DFT results

the AuSn/AlGaSb<sub>2</sub>(001) interface was studied in r2SCAN with HSE06 band edges (remark: this method failed its lab check), where its n-type barrier height equals 0.62 eV and its p-type barrier height equals 0.23 eV.
single-layer bismuth oxybromide in contact with bismuth(0001) was studied in r2SCAN+rVV10 with HSE06 band edges (remark: this method failed a lab check: a barrier's change between two contacts, against spectra), where its n-type barrier height equals -0.412 eV.
a TbHg(111)/6H silicon carbide (0001)B stack was studied in r2SCAN+rVV10 with HSE06 band edges (remark: this method failed a lab check: a barrier's change between two metals on one substrate; 4f levels left out), where its n-type barrier height equals 1.71 eV and its p-type barrier height equals 1.20 eV.
the divanadium hydride/boron arsenide (001) interface was studied in r2SCAN with HSE06 band edges (remark: this method failed its lab check), where its n-type barrier height equals 0.97 eV and its p-type barrier height equals 0.79 eV.
Within r2SCAN+rVV10 with HSE06 band edges, single-layer bismuth oxyiodide in contact with tantalum diselenide (remark: this method failed a lab check: a barrier's change between two contacts, against spectra) is found to have an n-type barrier height of 0.638 eV.
Within r2SCAN+rVV10 with HSE06 band edges, a Co<sub>2</sub>MnAl(100)/krypton difluoride (101) stack (remark: this method failed a lab check: a barrier's change between two metals on one substrate) is found to have an n-type barrier height of 0.48 eV.
Within r2SCAN+rVV10 with HSE06 band edges, a Cu<sub>3</sub>Sn(001)/lead fluorobromide (001) stack (remark: this method failed a lab check: a barrier's change between two metals on one substrate) is found to have an n-type barrier height of 0.62 eV.
Within r2SCAN+rVV10 with HSE06 band edges, a terbium monotelluride (100)/4H silicon carbide (0001)A stack (remark: this method failed a lab check: a barrier's change between two metals on one substrate; 4f levels left out) is found to have an n-type barrier height of 1.47 eV and a p-type barrier height of 1.67 eV.
a tungsten disilicide (101)/bismuth disulfide (10-1) stack was studied in r2SCAN+rVV10 with HSE06 band edges (remark: this method failed a lab check: a barrier's change between two metals on one substrate), where its n-type barrier height equals 0.54 eV.
Within r2SCAN+rVV10 with HSE06 band edges, single-layer bismuth oxychloride in contact with lead(111) (remark: this method failed a lab check: a barrier's change between two contacts, against spectra) is found to have an n-type barrier height of -0.44 eV.
Within r2SCAN+rVV10 with HSE06 band edges, Fd-3m LaMg2(100) on C2/m BiSe2(10-1) (remark: this method failed a lab check: a barrier's change between two metals on one substrate) is found to have an n-type barrier height of 0.11 eV and a p-type barrier height of 0.60 eV.
a tantalum(110)/lead chlorofluoride (001) stack was studied in r2SCAN+rVV10 with HSE06 band edges (remark: this method failed a lab check: a barrier's change between two metals on one substrate), where its n-type barrier height equals 0.45 eV.
Cu on CdZnTe2(001) was studied in r2SCAN with HSE06 band edges (remark: this method failed a lab check: a barrier's change between two contacts on one III–V crystal; this method failed a lab check: a barrier's change between two nitrides or other such compounds on Si or Ge), where its n-type barrier height equals 0.54 eV.
Within r2SCAN+rVV10 with HSE06 band edges, a Pd<sub>7</sub>Se<sub>4</sub>(100)/GST124(0001) stack (remark: this method failed a lab check: a barrier's change between two metals on one substrate) is found to have an n-type barrier height of 0.09 eV and a p-type barrier height of 0.04 eV.
a hafnium ditelluride (0001)/Bi<sub>2</sub>OS<sub>2</sub>(001) stack was studied in r2SCAN+rVV10 with HSE06 band edges (remark: this method failed a lab check: a barrier's change between two metals on one substrate), where its n-type barrier height equals 0.04 eV and its p-type barrier height equals 0.62 eV.
Within r2SCAN with hybrid band edges, a-Ti<sub>0.9</sub>B<sub>0.1</sub>O<sub>1.95</sub>/4H-SiC (remark: a learned potential made the glass; this method failed a lab check: barrier for electrons) is found to have an electron barrier height of -0.089 eV.
Within r2SCAN with HSE06 band edges, the YIn/F-terminated diamond(110) interface (remark: this method failed its lab check) is found to have an n-type barrier height of 2.21 eV.